Computed values

[optB88-vdW//PBE0-D3(BJ)] gas-phase reaction IrH(PF3)4 → IrH(PF3)3 + PF3 (remark: not checked against measurements): Δ_rH(298 K) = 134.2 kJ/mol
[HSE06 hybrid DFT] cubic Y3Ni6Ga2 in Im-3m, cubic, r2SCAN structure: Fermi velocity averaged over the Fermi surface = 3.00 ×10⁵ m/s
[transition-state theory on ωB97M(2)//PBE0-D3(BJ)] gas-phase reaction Pb(NEtMe)4 → Pb(NHMe)(NEtMe)3 + C2H4 (remark: not checked against measurements): log10 k∞ (s⁻¹) at 200 °C = -14.5, log10 k∞ (s⁻¹) at 300 °C = -9.6, log10 k∞ (s⁻¹) at 400 °C = -6.2
[PBE0-D3(BJ)] gas-phase reaction W(OiPr)5 → W(OiPr)4 + OiPr: W-O internuclear distance to the outgoing ligand in the undissociated reactant = 1.940 Å, total Wiberg-Mayer bond order to the dissociating ligand = 0.79, relaxed stretching force constant of the bond being broken = 321 N/m, Bader charge of the leaving ligand in the reactant = -0.59 e, electronic dissociation energy with fragments kept at their geometries in the reactant = 482 kJ/mol
[optB86b-vdW on r²SCAN geometries] NiAl in Pm-3m, Zn migration by the vacancy mechanism, on Ni's site, paired with a vacancy of Ni (remark: the same calculation in r2SCAN missed its lab check; an upper bound): activation energy of diffusion at a fixed vacancy concentration = 2.50 eV
[ωB97M-V/SMD//B3LYP-D4] aqueous cleavage of the Si-O bond of SiF2-O in the ring SiF2O(SiH2O)3 (a cluster model of SiO2) by HF2⁻, 3 further explicit waters, etchant at 1 mol/L, associative path (remark: this method missed its lab check; the change with temperature is unreliable): activation free energy at 80 °C (largest rise from the reactants or any earlier minimum) = 32.7 kJ/mol, common logarithm of the transition-state theory (TST) rate per bond per second in 1 molar etchant at 80 °C = 8.0
[r²SCAN+rVV10//rev-vdW-DF2] an adlayer of Cp on Pt(111), 1.29 nm² cell (remark: not checked against measurements; at best metastable in rev-vdW-DF2; a forced packing, past saturation): E_form per adsorbate (mean, 3.9 nm⁻², reference states CH4(g), H2(g)) = 5.56 eV
[r²SCAN+rVV10] short-circuited TiC(111)/GaN(0001)/TiC(111) capacitor with a wurtzite film and Ti-terminated electrodes, 8 cation planes thick, rock-salt TiC strained to fit the film, abrupt single-domain model (remark: not checked against measurements; a band edge is near the Fermi level in r2SCAN+rVV10, so carriers may spill into the film): polarization along the film normal for the mid-film geometry at zero electric field, with respect to the layered hexagonal structure = 136.0 μC cm⁻², electric displacement field at the center of the film = 138.7 μC cm⁻²
[r2SCAN meta-GGA] amorphous In-Ga-Zn oxide (In:Ga:Zn = 5:1:3), O atom (bonded to 1 In and 3 Zn; 3.04 Å from the defect) at an O vacancy (charge 0; the missing O was bonded to 2 In, 1 Ga and 1 Zn; nearest metals Ga at 1.8 Å, In at 2.1 Å, In at 2.1 Å, Zn at 2.5 Å and Ga at 3.5 Å) (remark: not checked against measurements; a learned potential made the glass; with the core hole its sign may differ): initial-state O 1s core-level binding energy shift relative to the O average in the defect-free film = -0.04 eV, change in the atom's initial-state O 1s binding energy on introducing the defect = 0.23 eV
[r²SCAN+rVV10] Ge_S defect in a free-standing 2H-MoS2 monolayer: stable charge state at midgap Fermi level = 0.00 e
[r²SCAN + transition-state theory with r²SCAN vibrations] lone ruthenium atom adsorbed on the (10-12) plane of its own hcp crystal (Ru), ideal cut, lowest-energy termination (remark: this method missed its lab check; uses lower magnetic states in which it wasn't relaxed): log10[D_d (cm²/s)] along [010] at T = 300 °C = -10.7, log10 [δ_sD_s (cm³/s)] parallel to [010], 100 °C = -27.0, log10 [δ_sD_s (cm³/s)] parallel to [010], 300 °C = -21.1, log10 [δ_sD_s (cm³/s)] parallel to [010], 400 °C = -19.5
[PBE0-D3(BJ)//ωB97X-D3(BJ)] gas-phase dissociative ionization e⁻ + In(tBu)2 → In(tBu)⁺ + tBu + 2 e⁻ (remark: not checked against measurements): minimum energy thermochemically required for the reaction at 0 K = 6.92 eV
[HSE06-D3(BJ)//r²SCAN+rVV10] hydroxylated m-HfO2(-111) (2.3 terminal OH nm⁻², 2.3 bridging OH nm⁻²), reaction O-MoO2Cl* + H2O → O-MoO2(OH)* + HCl (co-reactant's ligand exchange; following O-H* + MoO2Cl2 → O-MoO2Cl* + HCl; the grafted Mo is bonded to two O of the surface), 1.31 nm² cell (remark: not checked against measurements): ΔE_ads before reaction (negative if bound) = -1.38 eV, E_rxn (separated products vs. separated reactants) = 0.34 eV, reaction energy to the adsorbed product state, referenced to the separated reactants, before desorption = 0.03 eV, desorption energy of the volatile product = 0.31 eV
[LC-ωPBE-D3(BJ)/SMD//B3LYP-D4] the aqueous cleavage of the Si-O bond of SiF-O at a corner of the cage Si4O6, whose other corners bear H (a cluster model of SiO2) by HF2⁻, 3 further explicit waters, etchant at 1 mol/L, an alternative to the lowest path found, associative path (remark: this method missed its lab check): activation free energy at 25 °C (largest rise from the reactants or any earlier minimum) = 39.0 kJ/mol
[optB88-vdW//rev-vdW-DF2] the reaction CH* → C* + H* on Al/Ir-terminated IrAl(110) (remark: the same calculation in rev-vdW-DF2 missed its lab check; the surface itself rearranges): forward activation barrier from the adsorbed reactant = 1.23 eV
[LAK on r²SCAN geometries] amorphous oxide of In and Ga in the atomic ratio 1:1, O atom (bonded to 2 In and 2 Ga; 2.82 Å from the defect) at an O vacancy holding one H (charge +1; as H on metal; the missing O was bonded to 3 In; nearest metals In at 2.0 Å, In at 2.2 Å, In at 2.5 Å, Ga at 3.4 Å and In at 3.4 Å) (remark: such values missed their lab check; a learned potential made the glass): NQCC C_Q for ¹⁷O = 2.55 MHz
[DD-PBE0 on HSE06 geometries] monoclinic hafnium zirconate in Pc, monoclinic, carbon-hydrogen pair (C_O–H_i), polar orthorhombic phase, Hf and Zr in alternate (001) planes, charge 0, spin 1/2, on the O site with 2 Hf and 1 Zr at a mean 2.11 Å, about C1 symmetry, nucleus: Zr with 6 O at 2.05 to 2.29 Å and 1 C at 2.30 Å, 2.3 Å from the atom with the most spin (remark: this charge is never the stable one): e²qQ/h (⁹¹Zr) = -20.6 MHz, spin density integrated over the atom's Voronoi cell = 0.047 electrons
[rev-vdW-DF2] the reaction WCl2* → WCl* + Cl* on W(110) (remark: this method missed its lab check): forward activation barrier from the adsorbed reactant = 0.74 eV
[RPBE] Mo(Mg) Σ3 (111)/[1-10] symmetric tilt grain boundary, bcc Mo host with Mg at the boundary, one solute atom per 0.69 nm² (remark: only its sign in r2SCAN was checked against measurements): Rice-Wang strengthening energy per solute atom (positive = strengthening, negative = embrittling), solute in its most stable site on either fracture surface = -1.06 eV
[r2SCAN meta-GGA] orthorhombic titanium monosilicide in Pnma, orthorhombic, silicon vacancy (VSi) (remark: not checked against measurements; uses lower magnetic states in which it wasn't relaxed): activation volume of migration along the c axis = 7.8 Å³, Vineyard attempt frequency along c = 18 THz, magnitude of the imaginary frequency at the saddle point along c = 4.6 THz
[r²SCAN+rVV10] one O2 molecule on free-standing nanoporous graphene (one C6 ring removed, 6 pore-edge C atoms replaced by O): zero-point energy correction at the permeation transition state relative to the free gas = 0.034 eV
[ωB97M-V/SMD//B3LYP-D4 with no outer waters and a literature proton hydration energy] aqueous half-reaction [FeCl(H2O)5]²⁺ + e⁻ ⇌ [FeCl(H2O)5]⁺ (remark: this method missed its lab check; the method's mean absolute error on like measurements is 0.49 V): standard reduction potential E° versus the standard hydrogen electrode = 1.57 V
[HSE06-D3(BJ)//r²SCAN+rVV10] hydroxylated α-cristobalite SiO2(101) with 4.9 single silanols per nm², etch step (*CH2)2(*O)SiF + HF(g) → (*CH2)(*O)SiF2 + *CH3 (HF breaking the Si-C back bond; CH2 in place of two of the site's O neighbours), 1.63 nm² cell (remark: not checked against measurements): adsorption energy of the reactant in the initial state, negative when bound = -0.63 eV, energy of reaction, separated reactants to product = -0.84 eV
[DFT (PBEsol)] yttrium-doped wurtzite AlN (16.7% of cation sites), stress-free, one quasi-random Al40Y8N48 cell, uniform polarization reversal through the layered hexagonal structure (remark: the same calculation in r2SCAN+rVV10 missed its lab check; real films switch at far lower fields): intrinsic coercive field for forward switching, from the steepest slope of the energy path = 22.9 MV/cm, backward-switching intrinsic E_c, from the steepest gradient of the energy–polarization path = 22.6 MV/cm